detailed balance with unit sticking on RPBE//rev-vdW-DF2 gives Al(CH3CH(CH2)CH3)I2 adsorbed on Al/Cu-terminated η2-CuAl(001) (axes b < c < a) (remark: the same calculation in rev-vdW-DF2 missed its lab check on binding energies) a log10(k$_d$/s⁻¹) for desorption at 200 °C of 6.7, a log10(k$_d$/s⁻¹) for desorption at 300 °C of 8.6 and a log10(k$_d$/s⁻¹) for desorption at 400 °C of 10.0. detailed balance with unit sticking on rev-vdW-DF2 predicts that AlCl3 on Al/Ru-terminated RuAl(110) (remark: this method missed its lab check on binding energies) has a log10(k$_d$/s⁻¹) for desorption at 200 °C of -7.3, a log10(k$_d$/s⁻¹) for desorption at 300 °C of -3.2 and a log10(k$_d$/s⁻¹) for desorption at 400 °C of -0.4.